Calculated properties

A two-dimensional structure of Mg₂Al₂Se₃Te₂ [P3̄m1] (2 layers) was studied in DFT (LDA), where its mean electron mass equals 0.30 m_e.